Relaxed structures from a DFT study of these cases:
- a Si vacancy with added H near the interface of SiO2 on the polar faces of 4H-SiC
- a Si vacancy near the interface of SiO2 on the polar faces of 4H-SiC

They can include metastable forms and reference structures, such as a clean host or a free molecule. Learned potentials proposed many of the starting structures, and made any amorphous part.

A periodic cell (C91H9O63Si119, charge +1), relaxed in r2SCAN:
282
Lattice="11.0972 0 0 -0.4268 11.089 0 -0.8096 0.6209 25.9901" pbc="T T T"
C 4.054 4.627 0.511
C 3.156 7.612 0.612
C 7.96 1.029 0.738
C 4.925 1.631 0.653
C 0.967 5.292 0.729
C 6.15 6.853 0.696
C 8.271 9.016 0.7
C 10.849 0.1 0.762
C 1.884 2.371 0.764
C 10.013 3.038 0.787
C 7.03 3.878 0.777
C 9.178 6.055 0.815
C 0.177 8.277 0.804
C 5.3 9.806 0.783
C 2.314 10.55 0.761
Si 3.622 2.891 1.239
Si 2.748 5.843 1.17
Si 6.594 2.163 1.346
Si 5.734 5.119 1.29
Si 7.847 7.31 1.346
Si 4.868 8.073 1.322
Si 1.891 8.807 1.338
Si 7.031 10.309 1.269
Si 1.457 0.65 1.379
Si 0.603 3.567 1.382
Si 8.736 4.304 1.387
Si -0.23 6.574 1.434
Si 9.979 9.488 1.373
Si 4.031 11.034 1.36
Si 9.632 1.352 1.494
C 2.752 5.83 3.13
C 6.597 2.136 3.239
C 3.622 2.885 3.171
C 5.73 5.097 3.197
C 7.875 7.305 3.235
C 4.877 8.058 3.214
C 1.906 8.792 3.232
C 7.035 10.298 3.196
C 4.037 11.023 3.245
C 1.47 0.655 3.265
C 9.604 1.374 3.335
C 0.621 3.595 3.266
C 8.737 4.341 3.265
C -0.221 6.558 3.291
C 10 9.508 3.261
Si 5.314 3.371 3.844
Si 2.343 4.111 3.821
Si 4.452 6.327 3.821
Si 1.499 7.059 3.848
Si 6.592 8.557 3.833
Si 6.174 0.414 3.862
Si 3.188 1.164 3.858
Si 0.212 1.881 3.922
Si 8.301 2.617 3.891
Si 10.447 4.829 3.89
Si 7.44 5.58 3.852
Si 9.582 7.791 3.885
Si 3.609 9.293 3.862
Si 0.62 10.012 3.878
Si 8.728 10.737 3.899
C 2.351 4.107 5.739
C 4.463 6.327 5.734
C 1.501 7.058 5.75
C 6.596 8.55 5.742
C 6.178 0.4 5.764
C 3.193 1.155 5.768
C 0.205 1.88 5.805
C 8.304 2.614 5.78
C 5.323 3.361 5.754
C 10.449 4.833 5.775
C 7.449 5.58 5.751
C 9.591 7.793 5.774
C 3.615 9.288 5.764
C 0.626 10.014 5.779
C 8.73 10.739 5.789
Si 1.49 0.651 6.406
Si 9.584 1.378 6.397
Si 6.596 2.117 6.389
Si 3.623 2.874 6.39
Si 0.647 3.611 6.382
Si 8.734 4.345 6.371
Si 5.738 5.092 6.362
Si 2.771 5.826 6.378
Si -0.208 6.564 6.366
Si 7.872 7.313 6.362
Si 4.892 8.052 6.373
Si 1.915 8.784 6.387
Si 10.017 9.516 6.401
Si 7.023 10.261 6.402
Si 4.047 11.008 6.397
C 7.873 7.318 8.249
C 1.495 0.653 8.303
C 9.584 1.373 8.285
C 6.6 2.102 8.288
C 3.63 2.867 8.297
C 0.656 3.611 8.268
C 8.741 4.34 8.261
C 5.741 5.089 8.254
C 2.773 5.822 8.28
C -0.198 6.568 8.251
C 4.898 8.049 8.278
C 1.918 8.784 8.282
C 10.021 9.52 8.298
C 7.028 10.26 8.307
C 4.054 11.002 8.306
Si 9.178 6.098 8.812
Si 1.927 2.385 8.929
Si 10.052 3.094 8.855
Si 7.004 3.835 8.852
Si 4.047 4.591 8.922
Si 1.069 5.33 8.908
Si 6.171 6.81 8.886
Si 3.194 7.548 8.911
Si 0.213 8.288 8.902
Si 8.307 9.032 8.916
Si 5.33 9.766 8.946
Si 2.351 10.506 8.924
Si -0.645 11.251 8.916
Si 7.885 0.884 8.955
Si 4.898 1.633 8.957
C 10.069 3.084 10.73
C 7.005 3.82 10.716
C 9.197 6.09 10.674
C 1.93 2.397 10.841
C 4.058 4.593 10.838
C 1.074 5.327 10.822
C 6.173 6.804 10.791
C 3.194 7.546 10.808
C 0.212 8.281 10.799
C 8.321 9.017 10.837
C 2.357 10.509 10.819
C -0.641 11.262 10.813
C 7.898 0.869 10.91
C 4.903 1.632 10.896
C 5.343 9.758 10.871
Si 8.743 4.343 11.104
Si 7.885 7.271 11.34
Si 1.505 0.663 11.42
Si 5.789 5.068 11.404
Si -0.223 6.546 11.398
Si 1.918 8.785 11.424
Si 10.047 9.532 11.408
Si 9.621 1.415 11.463
Si 6.625 2.13 11.495
Si 3.624 2.888 11.518
Si 0.633 3.613 11.464
Si 2.784 5.829 11.46
Si 4.888 8.032 11.459
Si 4.053 10.978 11.51
Si 7.048 10.2 11.553
C 8.805 4.315 12.838
C 8.166 6.99 13.173
C 1.52 0.676 13.277
C 5.837 5.057 13.293
C -0.237 6.514 13.309
C 4.818 8.001 13.34
C 1.891 8.791 13.299
C 10.06 9.57 13.28
C 9.668 1.508 13.418
C 6.654 2.151 13.445
C 0.612 3.634 13.417
C 2.803 5.838 13.369
C 4.061 10.962 13.435
C 3.612 2.913 13.486
C 7.153 10.313 13.561
H 5.796 8.298 13.73
Si 8.394 2.852 13.92
Si 10.25 4.784 13.877
Si 7.629 5.357 13.873
Si 4.56 6.285 13.938
Si 1.468 7.071 13.915
Si 9.667 7.826 13.852
Si 0.666 10.05 13.905
Si 3.205 1.138 13.983
Si 0.297 1.898 14.003
Si 5.366 3.394 14.008
Si 3.56 9.199 14.044
Si 8.873 10.889 13.958
Si 6.184 0.412 14.078
Si 2.277 4.196 14.07
O 7.268 9.098 14.533
C 8.759 4.369 15.168
H 1.275 7.148 15.357
O 9.455 7.955 15.461
O 0.713 10.229 15.549
O 2.997 1.037 15.609
O 5.53 3.644 15.633
O 4.818 6.18 15.566
O 8.922 10.666 15.602
O 6.02 0.387 15.68
O 0.473 1.687 15.659
O 1.989 4.504 15.676
O 3.327 8.935 15.66
Si 8.408 9.145 15.848
Si 1.567 0.571 16.236
H 8.72 4.417 16.254
Si 5.178 4.934 16.558
H 10.4 1.782 17.146
Si 2.382 5.156 17.125
O 2.418 6.775 17.119
Si 3.064 8.271 17.135
Si 6.175 0.765 17.234
O 7.429 1.779 17.328
O 3.863 4.589 17.424
O 8.14 8.837 17.376
O 6.252 5.317 17.693
O 1.68 0.478 17.831
O 4.849 1.53 17.77
O 4.531 8.191 17.795
O 9.991 1.557 17.991
O 5.973 10.445 18.009
O 2.105 9.166 18.087
O 1.484 4.6 18.346
Si 8.576 2.192 18.397
O 8.686 3.819 18.48
O 8.854 6.527 18.618
Si 5.485 9.075 18.742
Si 8.212 8.012 18.784
Si 1.489 10.396 18.956
Si 4.536 2.253 19.192
O 6.655 8.059 19.204
O 2.975 2.63 19.326
Si 5.861 5.076 19.298
Si 8.674 5.128 19.447
O 5.468 3.521 19.458
O 0.061 10.122 19.622
Si 1.861 3.732 19.683
O 8.106 1.522 19.79
H 4.805 5.966 19.765
O 9.019 8.779 19.927
O 4.706 9.519 20.064
O 0.503 3.026 20.209
O 7.223 5.263 20.151
O 2.463 10.759 20.211
O 4.979 1.172 20.3
O 9.801 4.924 20.581
Si 10.03 9.756 20.71
Si 4.011 10.805 20.728
O 2.414 4.686 20.898
Si 8.634 1.221 21.284
Si -0.549 3.658 21.284
O 9.206 11.029 21.278
O 9.484 2.538 21.723
O 1.031 6.738 21.738
O -0.384 8.983 21.959
O 7.332 0.972 22.231
Si 1.624 5.294 22.186
O 4.488 10.725 22.27
O 0.367 4.277 22.492
Si 0.134 7.666 22.717
Si 5.617 11.558 23.101
O 9.939 6.792 23.197
O 2.497 5.561 23.526
O 5.235 1.609 23.877
O 1.086 8.001 23.997
O 8.834 4.452 24.107
O 4.037 3.704 24.211
O 9.775 2.022 24.312
O 5.068 5.976 24.314
O 3.91 8.156 24.259
O 6.659 8.245 24.276
O 2.411 10.124 24.346
O 8.703 10.366 24.331
O 6.157 10.658 24.315
O -0.001 11.21 24.334
O 2.61 1.578 24.371
Si 9.585 5.875 24.472
Si 3.651 5.186 24.609
Si 2.416 8.559 24.744
Si 4.053 2.216 24.761
Si 5.305 7.504 24.813
Si 7.308 9.665 24.835
Si 1.497 11.311 24.907
Si 9.632 11.613 24.883
Si 8.806 3.11 25.046
O 7.461 2.12 25.332
O -0.093 5.676 25.284
O 8.54 6.758 25.357
H 0.996 3.003 25.658
H 6.253 4.486 25.671
H -0.65 8.85 25.699
H 4.458 10.441 25.681

A periodic cell (C91H9O63Si119, charge +1), relaxed in r2SCAN:
282
Lattice="11.0972 0 0 -0.4268 11.089 0 -0.8096 0.6209 25.9901" pbc="T T T"
C 4.053 4.63 0.499
C 4.922 1.63 0.638
C 3.165 7.619 0.626
C 7.951 1.035 0.726
C 1.876 2.376 0.748
C 0.963 5.295 0.718
C 6.151 6.857 0.694
C 8.268 9.021 0.694
C 2.309 10.553 0.747
C 10.841 0.105 0.753
C 10.004 3.045 0.776
C 7.023 3.883 0.769
C 9.174 6.06 0.807
C 0.174 8.282 0.794
C 5.295 9.81 0.773
Si 3.616 2.893 1.221
Si 2.745 5.847 1.159
Si 6.586 2.168 1.335
Si 5.729 5.124 1.283
Si 7.845 7.315 1.342
Si 4.87 8.079 1.324
Si 1.887 8.812 1.331
Si 7.024 10.315 1.256
Si 4.023 11.037 1.348
Si 1.45 0.654 1.365
Si 0.595 3.572 1.37
Si 8.728 4.31 1.379
Si -0.235 6.578 1.424
Si 9.974 9.493 1.364
Si 9.624 1.358 1.482
C 2.738 5.835 3.119
C 1.456 0.661 3.25
C 6.582 2.143 3.227
C 3.607 2.891 3.154
C 5.717 5.103 3.188
C 7.865 7.311 3.227
C 4.867 8.064 3.21
C 1.893 8.798 3.224
C 7.022 10.304 3.182
C 4.022 11.028 3.231
C 9.59 1.38 3.321
C 0.607 3.601 3.254
C 8.724 4.348 3.256
C -0.233 6.563 3.281
C 9.989 9.513 3.25
Si 6.158 0.42 3.846
Si 3.171 1.171 3.842
Si 5.297 3.378 3.828
Si 2.328 4.117 3.808
Si 7.426 5.586 3.842
Si 4.436 6.332 3.81
Si 1.485 7.064 3.838
Si 6.58 8.563 3.823
Si 0.198 1.887 3.908
Si 8.286 2.624 3.877
Si 10.433 4.835 3.88
Si 9.57 7.796 3.876
Si 3.594 9.299 3.85
Si 0.606 10.019 3.867
Si 8.714 10.743 3.884
C 6.155 0.407 5.745
C 5.297 3.37 5.736
C 2.327 4.115 5.728
C 7.428 5.586 5.74
C 4.439 6.333 5.719
C 1.479 7.065 5.741
C 6.576 8.556 5.728
C 3.168 1.164 5.751
C 0.186 1.889 5.789
C 8.283 2.622 5.765
C 10.429 4.841 5.766
C 9.571 7.799 5.764
C 3.592 9.295 5.75
C 0.606 10.022 5.767
C 8.711 10.746 5.772
Si 5.714 5.1 6.347
Si 7.851 7.318 6.348
Si 1.466 0.66 6.394
Si 9.565 1.386 6.375
Si 6.57 2.128 6.364
Si 3.597 2.883 6.375
Si 0.624 3.619 6.373
Si 8.713 4.352 6.361
Si 2.747 5.833 6.368
Si -0.23 6.57 6.361
Si 4.869 8.057 6.353
Si 1.891 8.791 6.375
Si 9.996 9.523 6.388
Si 7.001 10.268 6.379
Si 4.02 11.018 6.374
C 8.715 4.347 8.25
C 5.709 5.1 8.237
C -0.227 6.574 8.248
C 7.847 7.323 8.232
C 1.46 0.662 8.292
C 9.562 1.383 8.258
C 6.563 2.118 8.256
C 3.595 2.877 8.282
C 0.626 3.619 8.262
C 2.741 5.831 8.272
C 4.868 8.055 8.254
C 1.887 8.791 8.273
C 9.995 9.527 8.281
C 6.998 10.271 8.278
C 4.014 11.015 8.276
Si 10.022 3.097 8.85
Si 6.975 3.848 8.829
Si 9.147 6.105 8.813
Si 7.857 0.909 8.898
Si 4.863 1.644 8.929
Si 1.893 2.392 8.921
Si 4.015 4.599 8.909
Si 1.038 5.337 8.908
Si 6.145 6.82 8.868
Si 3.166 7.557 8.894
Si 0.181 8.293 8.898
Si 8.28 9.037 8.891
Si 5.286 9.779 8.897
Si 2.313 10.516 8.909
Si -0.681 11.255 8.907
C 10.033 3.08 10.727
C 6.967 3.839 10.688
C 9.151 6.103 10.674
C 7.861 0.921 10.82
C 1.889 2.399 10.835
C 4.019 4.601 10.825
C 1.038 5.332 10.829
C 6.142 6.818 10.771
C 3.159 7.558 10.799
C 0.172 8.286 10.8
C 8.275 9.033 10.799
C 5.281 9.782 10.8
C 2.307 10.517 10.805
C -0.689 11.259 10.809
C 4.86 1.644 10.868
Si 8.708 4.347 11.099
Si 1.452 0.665 11.416
Si 6.583 2.152 11.45
Si 5.75 5.082 11.381
Si -0.27 6.55 11.405
Si 7.846 7.294 11.364
Si 4.882 8.06 11.421
Si 1.879 8.794 11.421
Si 9.991 9.529 11.409
Si 6.983 10.255 11.411
Si 9.568 1.404 11.465
Si 3.581 2.893 11.501
Si 0.591 3.611 11.467
Si 2.753 5.84 11.458
Si 4 10.993 11.476
C 8.757 4.288 12.831
C 8.057 7.062 13.206
C 7.01 10.463 13.248
C 1.452 0.667 13.277
C 5.807 5.056 13.266
C -0.292 6.51 13.316
C 4.741 8.024 13.28
C 1.856 8.794 13.301
C 9.996 9.537 13.292
C 6.599 2.169 13.385
C 0.558 3.611 13.428
C 2.785 5.859 13.372
C 3.986 10.985 13.407
C 9.566 1.418 13.456
C 3.562 2.915 13.474
Si 7.606 5.368 13.838
Si 8.339 2.833 13.906
Si 10.194 4.77 13.873
Si 4.59 6.306 13.936
Si 1.425 7.074 13.921
Si 9.595 7.812 13.902
Si 0.6 10.044 13.91
Si 6.107 0.424 14.001
Si 3.132 1.144 13.978
Si 0.212 1.858 14.017
Si 5.319 3.398 13.974
Si 3.547 9.236 14.049
Si 8.702 10.725 13.976
Si 2.239 4.192 14.065
C 8.699 4.363 15.159
H 1.254 7.15 15.367
O 9.533 7.906 15.522
O 6.039 0.455 15.608
O 2.938 1.016 15.608
O 5.51 3.629 15.598
O 4.869 6.194 15.561
O 0.645 10.208 15.555
O 8.641 10.436 15.59
O 0.417 1.653 15.674
O 1.985 4.498 15.675
O 3.338 8.953 15.659
O 7.006 8.48 16.039
H 8.663 4.41 16.244
Si 1.517 0.538 16.254
Si 8.541 8.961 16.278
H 6.675 7.639 16.367
Si 5.197 4.915 16.534
H 10.41 1.805 17.12
Si 2.405 5.151 17.115
O 2.493 6.766 17.095
Si 3.117 8.268 17.134
Si 6.221 0.805 17.167
O 7.45 1.843 17.312
O 3.886 4.575 17.402
O 4.879 1.521 17.739
O 6.287 5.307 17.654
O 4.596 8.224 17.78
O 9.006 8.994 17.808
O 1.215 11.498 17.85
O 6.094 10.492 17.92
O 10.008 1.547 17.96
O 2.119 9.116 18.082
O 1.508 4.607 18.34
Si 8.606 2.185 18.399
O 8.736 3.808 18.527
Si 5.627 9.12 18.647
O 8.986 6.509 18.726
Si 8.483 8.03 19.001
O 6.865 8.143 19.005
Si 1.492 10.325 18.97
Si 4.557 2.245 19.16
O 2.994 2.625 19.297
Si 5.895 5.071 19.265
O 5.486 3.521 19.425
Si 8.721 5.105 19.506
Si 1.883 3.727 19.672
H 4.848 5.985 19.708
O 0.089 10.009 19.694
O 8.156 1.478 19.783
O 4.884 9.556 19.999
O 7.238 5.269 20.14
O 0.526 3.021 20.203
O 2.533 10.68 20.175
O 4.993 1.173 20.278
O 9.076 8.583 20.38
O 9.809 4.893 20.668
Si 4.085 10.777 20.677
O 2.436 4.684 20.884
Si -0.978 9.717 20.875
Si 8.672 1.19 21.286
Si -0.511 3.622 21.312
O 9.269 11.019 21.317
O 9.52 2.501 21.734
O 1.043 6.725 21.759
O -0.202 9.071 22.139
O 7.357 0.947 22.218
Si 1.651 5.278 22.183
O 4.53 10.687 22.229
O 0.42 4.236 22.509
Si 0.192 7.652 22.781
Si 5.631 11.538 23.078
O 9.957 6.809 23.204
O 2.536 5.543 23.509
O 5.226 1.586 23.836
O 8.826 4.46 24.09
O 1.135 7.897 24.078
O 4.079 3.7 24.212
O 9.758 2.03 24.31
O 5.084 5.982 24.312
O 3.932 8.174 24.267
O 6.672 8.245 24.271
O 2.379 10.104 24.325
O 8.706 10.369 24.325
O 6.16 10.658 24.311
O -0.007 11.238 24.324
O 2.619 1.572 24.355
Si 9.58 5.878 24.465
Si 3.675 5.18 24.604
Si 4.065 2.205 24.743
Si 5.319 7.508 24.815
Si 2.44 8.553 24.769
Si 7.313 9.666 24.829
Si 1.493 11.31 24.892
Si 9.626 11.623 24.877
Si 8.791 3.121 25.036
O 7.44 2.137 25.319
O -0.105 5.654 25.28
O 8.537 6.761 25.349
H 0.984 3.008 25.643
H 6.246 4.493 25.664
H -0.656 8.856 25.689
H 4.452 10.439 25.67

A periodic cell (C91H9O63Si119, net moment 1 μB), relaxed in r2SCAN:
282
Lattice="11.0972 0 0 -0.4268 11.089 0 -0.8096 0.6209 25.9901" pbc="T T T"
C 4.058 4.621 0.509
C 4.93 1.624 0.65
C 3.163 7.607 0.616
C 7.965 1.023 0.735
C 0.972 5.286 0.727
C 6.156 6.846 0.695
C 8.276 9.01 0.697
C 10.853 0.094 0.759
C 1.889 2.365 0.761
C 10.019 3.033 0.784
C 7.035 3.872 0.774
C 9.183 6.049 0.814
C 0.183 8.271 0.802
C 5.305 9.8 0.781
C 2.319 10.544 0.76
Si 3.627 2.884 1.24
Si 2.753 5.837 1.173
Si 6.599 2.157 1.346
Si 5.739 5.112 1.292
Si 7.853 7.303 1.348
Si 4.875 8.068 1.326
Si 1.895 8.801 1.341
Si 7.036 10.303 1.271
Si 1.462 0.644 1.38
Si 0.609 3.561 1.383
Si 8.741 4.298 1.388
Si -0.225 6.568 1.435
Si 9.984 9.481 1.374
Si 4.036 11.027 1.361
Si 9.637 1.346 1.494
C 2.757 5.823 3.127
C 6.602 2.128 3.235
C 3.627 2.877 3.167
C 5.735 5.089 3.195
C 7.88 7.298 3.232
C 4.882 8.051 3.213
C 1.911 8.785 3.23
C 7.04 10.29 3.193
C 4.042 11.016 3.242
C 1.475 0.648 3.262
C 9.609 1.366 3.33
C 0.626 3.588 3.262
C 8.742 4.333 3.262
C -0.216 6.551 3.288
C 10.005 9.501 3.257
Si 5.319 3.363 3.845
Si 2.349 4.104 3.822
Si 4.457 6.32 3.824
Si 6.598 8.549 3.837
Si 6.179 0.407 3.865
Si 3.192 1.156 3.86
Si 0.216 1.873 3.924
Si 8.306 2.609 3.892
Si 10.452 4.822 3.891
Si 7.446 5.572 3.854
Si 1.504 7.051 3.85
Si 9.588 7.783 3.888
Si 3.614 9.286 3.865
Si 0.624 10.005 3.88
Si 8.733 10.729 3.901
C 5.329 3.352 5.75
C 2.357 4.099 5.734
C 7.455 5.572 5.747
C 4.468 6.319 5.731
C 1.506 7.05 5.745
C 6.602 8.542 5.74
C 6.183 0.391 5.761
C 3.197 1.146 5.766
C 0.21 1.871 5.801
C 8.308 2.604 5.774
C 10.455 4.825 5.77
C 9.596 7.784 5.771
C 3.619 9.28 5.762
C 0.63 10.006 5.776
C 8.734 10.729 5.784
Si 1.494 0.643 6.409
Si 9.587 1.367 6.399
Si 6.602 2.108 6.393
Si 3.628 2.866 6.392
Si 0.654 3.604 6.383
Si 8.74 4.335 6.374
Si 5.744 5.084 6.364
Si 2.776 5.818 6.38
Si -0.202 6.555 6.37
Si 7.878 7.303 6.368
Si 4.897 8.044 6.377
Si 1.918 8.776 6.389
Si 10.02 9.506 6.406
Si 7.028 10.252 6.407
Si 4.052 11 6.401
C 8.747 4.327 8.248
C 5.746 5.08 8.247
C -0.193 6.558 8.244
C 7.88 7.306 8.246
C 1.498 0.645 8.299
C 9.587 1.36 8.278
C 6.605 2.091 8.285
C 3.634 2.859 8.293
C 0.664 3.603 8.259
C 2.776 5.813 8.275
C 4.903 8.042 8.274
C 1.92 8.776 8.278
C 10.023 9.509 8.294
C 7.033 10.249 8.305
C 4.058 10.993 8.304
Si 9.185 6.082 8.824
Si 1.93 2.377 8.93
Si 10.059 3.08 8.852
Si 7.013 3.827 8.852
Si 4.052 4.583 8.923
Si 1.071 5.323 8.912
Si 6.179 6.8 8.89
Si 3.197 7.54 8.908
Si 0.213 8.277 8.907
Si 8.31 9.018 8.929
Si 5.336 9.759 8.95
Si 2.353 10.498 8.926
Si -0.643 11.24 8.919
Si 7.89 0.871 8.963
Si 4.903 1.626 8.959
C 10.081 3.068 10.706
C 7.01 3.812 10.705
C 9.194 6.077 10.665
C 1.934 2.389 10.836
C 4.06 4.587 10.832
C 1.073 5.323 10.823
C 6.181 6.796 10.78
C 3.192 7.54 10.799
C 0.211 8.274 10.799
C 8.318 8.999 10.837
C 2.358 10.502 10.816
C -0.639 11.249 10.809
C 7.899 0.855 10.918
C 4.906 1.626 10.891
C 5.344 9.755 10.87
Si 8.762 4.319 11.108
Si 1.502 0.655 11.419
Si 5.793 5.065 11.402
Si -0.237 6.54 11.409
Si 7.906 7.235 11.374
Si 4.902 8.023 11.443
Si 1.915 8.778 11.426
Si 10.038 9.521 11.415
Si 9.626 1.409 11.461
Si 6.63 2.131 11.493
Si 3.626 2.882 11.515
Si 0.632 3.605 11.458
Si 2.785 5.824 11.46
Si 4.053 10.975 11.51
Si 7.047 10.176 11.585
C 8.787 4.288 12.83
C 7.982 7.121 13.224
C 1.513 0.671 13.276
C 5.847 5.06 13.287
C -0.263 6.529 13.321
C 4.713 7.983 13.294
C 1.884 8.792 13.3
C 10.04 9.559 13.283
C 9.667 1.498 13.406
C 6.65 2.171 13.426
C 0.611 3.634 13.409
C 2.806 5.846 13.367
C 4.056 10.974 13.431
C 3.612 2.914 13.48
H 7.184 7.748 13.624
C 7.121 10.344 13.638
Si 7.682 5.37 13.795
Si 9.582 7.802 13.84
Si 8.404 2.858 13.9
Si 10.23 4.778 13.861
Si 4.59 6.281 13.939
Si 1.445 7.066 13.907
Si 0.644 10.041 13.903
Si 3.196 1.142 13.979
Si 0.289 1.898 13.993
Si 5.372 3.409 13.995
Si 3.561 9.221 14.048
Si 8.872 10.889 13.961
Si 6.171 0.461 14.072
Si 2.277 4.195 14.057
O 7.074 9.274 14.761
C 8.764 4.372 15.158
H 1.28 7.148 15.353
O 9.353 7.986 15.453
O 0.716 10.223 15.549
O 2.988 1.042 15.609
O 5.515 3.641 15.629
O 4.824 6.185 15.572
O 8.971 10.696 15.604
O 5.955 0.508 15.669
O 0.464 1.687 15.654
O 2.004 4.5 15.672
O 3.327 8.957 15.665
Si 8.365 9.21 15.883
Si 1.556 0.57 16.226
H 8.742 4.42 16.243
Si 5.184 4.932 16.55
H 10.371 1.776 17.106
Si 2.389 5.162 17.112
O 2.423 6.781 17.117
Si 3.062 8.278 17.126
Si 6.153 0.815 17.223
O 7.415 1.816 17.346
O 3.869 4.601 17.432
O 8.226 8.942 17.446
O 6.255 5.307 17.696
O 1.666 0.475 17.828
O 4.839 1.568 17.804
O 4.524 8.202 17.797
O 9.99 1.597 17.976
O 5.956 10.472 17.961
O 2.101 9.162 18.092
O 1.482 4.617 18.336
Si 8.575 2.218 18.397
O 8.682 3.842 18.515
O 8.855 6.563 18.636
Si 5.487 9.107 18.711
Si 8.23 8.057 18.806
Si 1.482 10.396 18.949
Si 4.519 2.287 19.22
O 6.659 8.096 19.179
O 2.951 2.641 19.342
Si 5.848 5.106 19.297
O 5.435 3.562 19.509
Si 8.661 5.164 19.459
O 0.058 10.11 19.629
Si 1.843 3.755 19.676
H 4.8 6.016 19.745
O 8.122 1.526 19.791
O 9.003 8.777 20.01
O 4.723 9.563 20.04
O 0.478 3.063 20.205
O 7.206 5.303 20.157
O 2.459 10.765 20.207
O 4.955 1.209 20.336
O 9.78 4.964 20.607
Si 10.038 9.768 20.736
Si 4.007 10.824 20.723
O 2.403 4.704 20.895
Si 8.642 1.236 21.286
Si -0.566 3.69 21.287
O 9.234 11.06 21.298
O 9.47 2.566 21.731
O 1.034 6.755 21.747
O -0.365 9.01 21.992
O 7.337 0.972 22.228
Si 1.622 5.306 22.187
O 4.491 10.719 22.265
O 0.361 4.295 22.496
Si 0.138 7.678 22.731
Si 5.62 11.555 23.093
O 9.941 6.802 23.203
O 2.501 5.561 23.525
O 5.238 1.605 23.872
O 1.09 7.994 24.015
O 8.841 4.449 24.105
O 4.037 3.699 24.207
O 9.78 2.017 24.31
O 5.071 5.971 24.312
O 3.915 8.151 24.26
O 6.661 8.241 24.274
O 2.416 10.118 24.345
O 8.707 10.361 24.33
O 6.162 10.654 24.307
O 0.004 11.205 24.334
O 2.614 1.571 24.368
Si 9.59 5.873 24.472
Si 3.654 5.182 24.609
Si 4.057 2.211 24.76
Si 5.309 7.498 24.815
Si 2.423 8.555 24.752
Si 7.31 9.661 24.833
Si 1.502 11.304 24.908
Si 9.637 11.607 24.883
Si 8.812 3.106 25.044
O 7.466 2.116 25.328
O -0.089 5.672 25.282
O 8.541 6.751 25.355
H 1.001 2.997 25.656
H 6.257 4.48 25.669
H -0.644 8.844 25.697
H 4.464 10.434 25.679
